Calculated properties

1. wurtzite aluminum nitride, hydrogen interstitial adjacent to titanium at the aluminum position, charge +1, spin 1/2, about Cs symmetry, nucleus: Al with 4 N at 1.87 to 1.89 Å, 3.16 Å from the atom with the most spin, mean of 2 alike: r2SCAN on HSE06 geometries (remark: this charge is never the stable one; the isotropic part lacks core polarization) a<sub>iso</sub>(²⁷Al) 13.5 MHz, ²⁷Al anisotropic hyperfine constant b (A∥ = a + 2b) 1.04 MHz
2. sapphire (aluminium oxide), gallium at the aluminum position adjacent to carbon at the aluminum position, charge +3, spin 1, about C1 symmetry, nucleus: Al with 6 O at 1.82 to 1.99 Å, 1.88 Å from the atom with the most spin: PBEsol on HSE06 geometries (remark: the isotropic part lacks core polarization) a<sub>iso</sub>(²⁷Al) -9.91 MHz, ²⁷Al anisotropic hyperfine constant b (A∥ = a + 2b) 0.43 MHz